* ordered Ga0.5Al0.5As (space group No. 5): PBE volume 23.8 A^3/atom
* ordered Zn0.5Cd0.5S0.75Se0.25 (space group No. 38): RPBE (remark: doubtful: it includes the strain energy of another functional's geometry) E_form -0.66 eV atom⁻¹
* ordered Ta0.5Nb0.5N(11-20) (space group No. 187), film thickness 5.9 Å: LDA work function Φ 3.85 eV
* ordered InGa0.5Al0.5O3 (space group No. 146): PW91 calculated band gap E_g 1.89 eV
* gallium phosphide GaP (space group No. 166), (0001) slab, film thickness 12.9 Å: PBE work function Φ 4.39 eV; vs lab value: GaP (F-43m): work function 4.8 eV
* magnesium aluminum nitride MgAl2N2 (space group No. 166), (11-20) slab, film thickness 7.6 Å: HSE06 calculated minimum vertical band gap 1.514 eV
* r-BN (space group No. 160), 2D form, 1L nanosheet: rev-vdW-DF2 ionisation energy 5.98 eV
* zinc indium aluminum oxide ZnInAlO4 (space group No. 160), (11-20) slab, film thickness 4.9 Å: HSE03 calculated minimum vertical band gap 2.455 eV
* CdHgBr4 (space group C2/m), sheet, 1 layer: PBE+D3(BJ) cleavage energy 0.20 J/m2
* Ta3VSe8 (space group C2/m), sheet, 1 layer: PBE+D3(BJ) cleavage energy 0.55 J/m2
* A-La2O3, P dopant on an O site (6-fold site), 1-in-18 doping, with +1.5% equibiaxial strain parallel to (0001): PBE+D3(BJ) (remark: doubtful: it includes the strain energy of another functional's geometry) substitution energy 5.64 eV
* ordered CdAl0.5Ga1.5S4 (space group No. 5): r²SCAN average electron effective mass 0.25 m0
* Co1 Ru1 Sb2 Si2(11-20) (space group No. 160), film thickness 8.3 Å: PBEsol surface energy 0.85 J/m2
* In4Se3S (space group Pm): PET-MAD-S 1.6+D3(BJ) (machine-learned potential) bulk modulus K 33 GPa
* TiNbRu2 (space group Fm-3m), Ag substituting for Ru, 1 in 16: LDA (remark: doubtful) average DOS within approximately ±0.4 eV of the Fermi level 0.857 states/eV per atom
* Ru-Ir compound RuIr (space group No. 123): PBE average DOS within approximately ±0.2 eV of the Fermi level 0.890 states/eV per atom, average Fermi velocity 6.943 10⁵ m/s
* I1 Mg1 Sc1 Se2(100) (space group No. 119), film thickness 8.5 Å: rev-vdW-DF2 calculated minimum vertical band gap 0.747 eV
* tantalum niobium nitride TaNbN (space group No. 157), S dopant on a N site (site 1 of 2), 1/9 substitution: LDA average DOS within approximately ±0.4 eV of the Fermi level 0.476 states/eV per atom
* Pd-Au compound PdAu (space group No. 166), neutral Au vacancy, Au-rich limit, 32-atom supercell under +0.8% (0001) biaxial strain ({111} of the parent cubic lattice): SevenNet-l3i5 (machine-learned potential) E_f 0.74 eV
* Br5 Cl1 Cs2 Te1 (space group No. 107): r²SCAN (remark: doubtful: it includes the strain energy of another functional's geometry) E_form -1.40 eV atom⁻¹
* InScZnO4 (space group R3m), neutral Zn vacancy, 49-atom cell: rev-vdW-DF2 net spin magnetization integrated over the cell 1.999 Bohr magnetons, largest single-site spin moment (m_max) 0.238 Bohr magnetons
* ordered Si0.5Ge0.5O2 (space group No. 186): SevenNet-l3i5 (machine-learned potential) E_form -2.14 eV atom⁻¹
* Ni-In compound NiIn4 (space group No. 68): PBE volume 23.5 A^3/atom
* Fe-Pd compound FePd (space group No. 166), (11-20) slab, film thickness 6.8 Å: PET-OMat-S (machine-learned potential) surface energy 1.74 J/m2